First-principles data

| formula | symmetry | method | formation energy [eV per atom] |
|---|---|---|---|
| AsMgNa | F-43m, No. 216 | r2SCAN meta-GGA | -0.7 |
| CuY2ScN | P4/mmm | PET-OMAD-S (machine-learned potential) | -0.8 |
| Mo2NiW | I4/mmm, No. 139 | OFR2 | 0.2 |
| CN2Nb6 | P-31m, No. 162 | MS-PBEl | -0.8 |
| HgGaAlTeSe3 | P1 | PET-OMAD-S+D3(BJ) (machine-learned potential) | -0.4 |
| Li2AlInSeS3 | P1 | PET-OMat-S (machine-learned potential) | -1.1 |
| In3V2 | C2/m, No. 12 | DFT (PBEsol) | 0.1 |
| AuCu2Mg3 | P-3m1, No. 164 | r2SCAN meta-GGA | -0.3 |